Calculated properties

Crystal & Symmetry & Method & ⟨ħω_p⟩ [eV] \\
\hline
WRu$_3$ & P6$_3$/mmc & r²SCAN, from the Fermi surface & 5.35 \\
Ta$_4$SiC$_2$ & Cmcm & r²SCAN, from the Fermi surface & 3.03 \\
TiAl3C3 & P63/mmc & r²SCAN, from the Fermi surface & 3.76 \\
Ti2SnN & P63/mmc & r²SCAN, from the Fermi surface & 5.05 \\
Pb$_3$As$_2$ & R$\bar{3}$m & r²SCAN, from the Fermi surface & 2.48 \\
La4Sb3S & P2/c & r²SCAN+rVV10, from the Fermi surface & 3.03 \\
Ta$_2$Ge & Pnma & r²SCAN, from the Fermi surface & 3.29 \\
Ta$_3$GaC & Cmcm & r²SCAN, from the Fermi surface & 3.39 \\
TlHfSe2 & P-3m1 & r²SCAN+rVV10, from the Fermi surface & 3.78 \\
Sr6Nb7O21 & R-3 & r²SCAN, from the Fermi surface & 3.73 \\
AuZn$_3$ & Pm$\bar{3}$n & r²SCAN, from the Fermi surface & 4.73 \\
BaCo$_2$P$_2$ & I4/mmm & r²SCAN+rVV10, from the Fermi surface & 4.25 \\
Pt$_2$Si & I4/mmm & r²SCAN, from the Fermi surface & 7.35 \\
Mg$_2$RuSn & P6$_3$/mmc & r²SCAN, from the Fermi surface & 4.47 \\
ZrNb$_2$C$_2$ & R$\bar{3}$m & r²SCAN, from the Fermi surface & 3.66 \\
BiIn2Te3 & P-3m1 & r²SCAN+rVV10, from the Fermi surface & 4.12 \\
Sc2OsZn & Fm-3m & r²SCAN, from the Fermi surface & 4.55 \\
LaNiAl$_6$ & P4/mmm & r²SCAN, from the Fermi surface & 4.21 \\
Sn5SbTe4 & I4/m & r²SCAN+rVV10, from the Fermi surface & 3.91 \\
Sc$_2$NiS & R$\bar{3}$m & r²SCAN, from the Fermi surface & 3.09 \\
ordered Zr$_{0.25}$Ti$_{0.75}$N & Pm$\bar{3}$m & r²SCAN, from the Fermi surface & 7.47 \\
O3-LiTiS$_2$ & - & r²SCAN+rVV10, from the Fermi surface & 2.14 \\
MgAl$_2$Si$_2$ & P$\bar{3}$m1 & r²SCAN, from the Fermi surface & 1.84 \\
Sc2Co3Al & R-3m & r²SCAN, from the Fermi surface & 2.68 \\